Calculated properties

PdBr4Cl2 (Immm) was studied in r²SCAN+rVV10, where its field gradient Vzz at Br equals 105.88 10²¹ V/m², its asymmetry η of the gradient at Br equals 0.01, its quadrupole resonance frequency of ⁷⁹Br equals 395.15 MHz and its quadrupole coupling of ⁷⁹Br equals 790.29 MHz.
rhombohedral Ag2Br6Pd (R-3) was studied in r²SCAN+rVV10, where its field gradient Vzz at Br equals 46.44 10²¹ V/m², its asymmetry η of the gradient at Br equals 0.28, its quadrupole resonance frequency of ⁷⁹Br equals 175.5 MHz and its quadrupole coupling of ⁷⁹Br equals 346.6 MHz.
Within r²SCAN+rVV10, BrF (Pnma) is found to have a field gradient Vzz at Br of 161.68 10²¹ V/m², an asymmetry η of the gradient at Br of 0.02, a quadrupole resonance frequency of ⁷⁹Br of 603.47 MHz and a quadrupole coupling of ⁷⁹Br of 1206.82 MHz.
Within r²SCAN+rVV10, tetragonal Br4FKPd (P4/mcc) is found to have a field gradient Vzz at Br of 47.10 10²¹ V/m², an asymmetry η of the gradient at Br of 0.40, a quadrupole resonance frequency of ⁷⁹Br of 180.46 MHz and a quadrupole coupling of ⁷⁹Br of 351.57 MHz.
triclinic Br6PtTe2 (P-1) was studied in r2SCAN, where its field gradient Vzz at Br equals 67.79 10²¹ V/m², its asymmetry η of the gradient at Br equals 0.07, its quadrupole resonance frequency of ⁷⁹Br equals 253.2 MHz and its quadrupole coupling of ⁷⁹Br equals 506.0 MHz.
Within r²SCAN+rVV10 with spin-orbit coupling, tetragonal AuBr4Cu (I-4) (element: Br) is found to have a field gradient Vzz at Br of 50.41 10²¹ V/m², an asymmetry η of the gradient at Br of 0.61, a quadrupole coupling of ⁷⁹Br of 376.3 MHz and a quadrupole resonance frequency of ⁷⁹Br of 199.6 MHz.